| Formula | Space group | Case | Theory | Remark | Result |
|---|---|---|---|---|---|
| clean W(110) single-crystal surface | - | ordered monolayer of the carboxylic acid C7H5F9O2 (R-COOH → RCOO* + ½ H2, R = 1H,1H,2H,2H-perfluorohexyl), coverage 2.83 molecules nm⁻², 1 per surface cell | BEEF-vdW on rev-vdW-DF2 geometries | not checked against measurements; a carboxylate has bent over, and binds through its carbon too | reaction energy per molecule relative to the uncoated surface and gas-phase molecules (negative = favorable) -2.04 eV |
| clean In0.5Ga0.5As(110) | - | O atom (bonded to As and Ga of the surface) of adsorbed atomic O, surface coverage 0.69 nm⁻² | r²SCAN+rVV10 | the alloy is an ordered stand-in; a bond of the surface opens | O–As bond length to the surface 1.80 angstrom; O–Ga bond length to the surface 1.81 angstrom; vertical position with respect to the top non-H surface atom prior to adsorption 0.0 angstrom |
| bare monoclinic-phase HfO2 (-111) substrate | - | C atom (bonded to H, N and 2 C; one of 2 alike) of intact adsorbed SiH3(NiPr2), surface coverage 0.76 nm⁻² | PBEsol ΔSCF on r²SCAN+rVV10 geometries | its lab check passed, but had no case like this; at best metastable, as a reacted form is lower | C 1s BE (vs. E_vac of the adsorbate-free surface, one-point calibration to experiment) 290.69 eV |
| CH3 adsorbed on Ni-terminated δ-Ni2Si(100) (axes b < a < c) precovered with 7.6 CH3 per nm² | - | 1.05 nm² surface supercell | RPBE//rev-vdW-DF2 | the same calculation in rev-vdW-DF2 missed its lab check on clean surfaces; the layer rearranges into a higher form than its reference, and a lower one may exist; the search may have missed a lower arrangement of the layer | adsorption energy (negative values indicate binding) -0.04 eV; change in adsorbate binding energy from the clean surface (positive = weakened, negative = strengthened) 1.60 eV |
| bare, unpassivated NiSi(010) (space group No. 62, Pnma setting, b shortest) | - | surface Ni atom (bonded to 4 Si, and to C and Zn of the adsorbate; 0.3 Å above the adsorbate-free surface's top heavy atom) beside intact adsorbed ZnEt2, surface coverage 0.44 nm⁻² | r²SCAN ΔSCF on r²SCAN+rVV10 geometries | its lab check passed, but had no case like this; the thin slab distorts; the surface is metastable, as it has a lower form; its calibration, in a metal, may not carry over; at best metastable, as a reacted form is lower | EB(Ni 2p3/2) (EF = 0, calibrated to one experimental line) 853.08 eV |
| clean Pd(111) single-crystal surface | - | ordered monolayer of the amine C6H7N (R-NH2 → RNH2*, R = phenyl), coverage 4.36 molecules nm⁻², 2 per surface cell | rev-vdW-DF2 | r2SCAN+rVV10's magnetism here may be an artefact; not every molecule is bonded to the surface | mean number of adsorbate–substrate bonds 0.5 per molecule; bond distance between the adsorbate N and the surface Pd 2.16 angstrom |
| (0001) surface of LaF3 | - | ligand transfer F* + HBr → Br* + HF, which hands Br to a top La atom (originally bonded to 9 F), surface unit cell of 1.33 nm² | HSE06-D3(BJ)//r²SCAN+rVV10 | r2SCAN+rVV10 missed its lab check on barriers; a lower path may exist; a more strongly bound state lies off this path | largest cumulative energy rise from any state to a later one on the reaction and desorption pathway 0.47 eV |
| bulk AlP (F-43m) in which 1.56% of the aluminum sites are occupied by zinc (impurity density 3.8×10²⁰ cm⁻³) | - | neutral dopants on a regular lattice, r2SCAN cell of the dopant-free crystal, SOC off | TASK on r²SCAN geometries | the same calculation in HSE06 missed its lab check | optical effective mass of holes m*_opt 0.705 m0; bare free-carrier plasmon energy 0.862 eV |
| α-cristobalite SiO2(101) with a single-silanol density of 4.9 nm⁻² | - | loss peak (mostly the O-H stretch of weakly hydrogen-bonded OH bonded to Si; the higher in wavenumber of 2 such) in the infrared difference spectrum (after less before, reacting groups only, field normal to the surface, 20 cm-1 line width) of the step O-H* + Ir(EtCp)(cod) → O-Ir(cod)* + EtCpH (cod = 1,5-cyclooctadiene), 1.6 nm² supercell | r²SCAN+rVV10 | such values missed their lab check in r2SCAN+rVV10; the product may have lower forms | harmonic vibrational wavenumber ν̃ 3773 cm-1 |
| aqueous Si-Si bond cleavage of SiHF-Si by water with H3PO4 assisting, ten-atom silicon cage capped with H, edge site, as on the (100) face (cluster model) | - | 3 additional explicit water molecules, 1 M etchant, associative mechanism | ωB97M-V/SMD//B3LYP-D4 | this method missed its lab check | Gibbs free energy barrier at 25 °C (largest rise from the reactants or any preceding minimum) 90.7 kJ mol⁻¹; per-bond log10 TST rate (rate in s⁻¹) for 1 M etchant at T = 25 °C -3.1; log10 of the bimolecular Eyring rate constant per bond (L mol⁻¹ s⁻¹, 25 °C, dilute limit) -3.1 |
| amorphous Ga2O3 | - | O atom (bonded to 3 Ga; 2.84 Å from the defect) at an O vacancy holding one H (charge -1; as H on metal; the missing O was bonded to 3 Ga; nearest metals Ga at 1.6 Å, Ga at 1.9 Å, Ga at 2.1 Å, Ga at 3.2 Å and Ga at 3.4 Å) | DFT (r2SCAN) | such values missed their lab check; a learned potential made the glass; metals trap two of the electrons | oxygen-17 quadrupolar coupling C_Q 5.73 MHz; EFG asymmetry parameter η 0.40 |
| amorphous In-Ga-O with In:Ga = 3:1 | - | In atom (bonded to 5 O at 2.02 to 2.27 Å), defect-free, melt-quenched sample 6 | LAK on r²SCAN geometries | such values missed their lab check, which had only other elements; a learned potential made the glass | ¹¹⁵In NQCC (C_Q) -285 MHz |
| zinc-blende GaAs | F-43m | interstitial Pt, in the lowest form on its migration path | hybrid DFT (HSE06) | the same calculation in r2SCAN missed its lab check | minimum principal component of the elastic dipole tensor for q = 0 (positive = expansive) 7.4 eV; middle principal value of the elastic dipole tensor Pij at q = 0 (positive = expands the crystal) 7.4 eV; P1 in the 0 charge state (elastic dipole principal values ordered P1 ≥ P2 ≥ P3, positive for dilatation of the crystal) 7.7 eV |
| indium phosphide | - | Mg–Be complex (Mg_In–Be_In), charge 0, Cs symmetry, local vibrational mode: the 5th highest of 11 found about its light atoms, mostly of atoms other than the defect's Be and Mg | DFT (r2SCAN) | the defect has a further local mode, which wasn't calculated; further local modes may be missing | ω_harm 367 cm-1 |
| parallel bilayer of CdI2-type ZnCl2 on GaS in AbbA AbC stacking | - | atomic planes listed from the bottom, A/B/C for anions, layers strained to share one in-plane unit cell | r²SCAN+rVV10 | not checked against measurements | energy difference from the AbbA BcA-stacked bilayer 53.53 meV per unit cell; interlayer spacing d (between the facing atomic planes) 3.733 angstrom; potential step ΔV (upper minus lower vacuum) 26.0 mV |
| Sn_Ga point defect close to the interface of amorphous HfO2 on amorphous InGa3Zn2O8 | - | within a-InGa3Zn2O8, 2.6 Å beyond interface 1, first shell of 4 O | TASK | one site in one model; shallow levels aren't counted | equilibrium charge state over the entire bandgap of amorphous InGa3Zn2O8 1 e |
| nitrogen interstitial close to the SiO2/Si3N4 interface | - | within amorphous Si3N4, 5.9 Å off interface 1, attached to 3 Si in charge state q = +1, to 3 Si in charge state q = -1 | TASK | one site in one model; shallow levels aren't counted; the defect moves or rebonds away from this site | stable charge state at the VBM of amorphous Si3N4 1 e; equilibrium defect charge in the n-type limit, EF = EC of amorphous Si3N4 -1 e |
| rutile GeO2 | P42/mnm | vacancy of O, net spin 1 μB at charge +1 and 0 μB at charge 0 | DD-r²SCAN | one charge is never the lowest (negative U); such values missed their lab check | emission linewidth at 0 K for hole capture by the 0 charge state 0.64 eV |
| ordered Hf0.5Zr0.5O2 | Pc | vacancy–Si complex (V_O–Si_Hf), polar orthorhombic phase, alternating Hf/Zr (001) layers, charge state -1, S = 1/2, O site coordinated by 2 Hf and 1 Zr (average distance 2.11 Å), approximately C1 symmetry | DD-PBE0 on HSE06 geometries | - | net spin magnetization summed over all Hf sites 0.08 electrons; net spin magnetization summed over all O sites 0.31 electrons; net spin magnetization summed over all Si sites 0.46 electrons; net spin magnetization summed over all Zr sites 0.15 electrons |
| clean GaSb(110) | - | etch step (*F)2GaF2 → the surface without it + GaF3(g) (GaF3 leaving; once the site has reacted with 3 F2), surface unit cell of 1.58 nm² | HSE06-D3(BJ)//r²SCAN+rVV10 | not checked against measurements; its electronic state is in doubt; other bonds change too; the products lie above the transition state; the saddle covers only part of the step | ΔE‡ 0.51 eV |
| the reaction SiHCl3* → SiHCl2* + Cl* on Si-terminated IrSi(011) (axes b < a < c) precovered with 7.6 Cl per nm² | - | 1.57 nm² cell | RPBE//rev-vdW-DF2 | the layer rearranges into a higher form than its reference, and a lower one may exist; the clean surface's value is doubtful | TS energy shift, covered minus clean surface, gas-referenced 3.08 eV |
| hydrolysis of the Si–F bond of Si(OH)3-F in water | - | associative reaction in pure water with 6 more waters included explicitly | ωB97M-V/SMD//B3LYP-D4 | this method missed its lab check | ΔGRC relative to isolated reactants (T = 25 °C) 4.5 kJ mol⁻¹; G(TS1) − G(separated reactants) for Si–O formation at 25 °C 34.3 kJ mol⁻¹; relative Gibbs energy of intermediate 1 (adduct, 25 °C, separated reactants = 0) 30.4 kJ mol⁻¹; Gibbs energy ΔG of the 2nd intermediate (addition complex) relative to the infinitely separated reactants at 25 °C 47.3 kJ mol⁻¹; Gibbs free energy of TS3 (Si-F bond cleavage) relative to the separated reactants at 25 °C 67.9 kJ mol⁻¹; Gibbs energy ΔG of the post-reactive complex relative to the reactants at infinite separation (25 °C) 27.0 kJ mol⁻¹ |
| protolysis reaction ReF6(g) + CH3CH(CH3)OH(g) → Re(CH3CH(CH3)O)F5(g) + HF(g) | - | - | r²SCAN-D4//ωB97X-D3(BJ) | the same calculation in ωB97M-V missed its lab check on activation energies; strong spin-orbit coupling is left out | activation enthalpy ΔH‡ at 298 K for the doublet pathway from isolated reactants 17.6 kJ mol⁻¹ |
| uncovered (0001) face of ruthenium | - | band of the skeletal bend at W bonded to five F and three Ru (mixed with the Ru-F stretch of F bonded to Ru and W; the higher in wavenumber of 2 such; one mode per cell) at the reacting site after the step WF6 → WF5* + F*, 1.0 nm² supercell | rev-vdW-DF2 | not checked against measurements; the product may have lower forms | IR intensity per cell with the field normal to the surface 0.0 km/mol |